Calculated properties

According to r²SCAN+rVV10, a single Rh adatom at an A step (with a square microfacet) of Cu(111) (remark: this method missed its lab check on metal adatoms; the adatom is metastable, as it's lower once it enters or rearranges the surface) has an energy change on adsorbing a free atom at the step's foot (negative if bound) of -4.743 eV.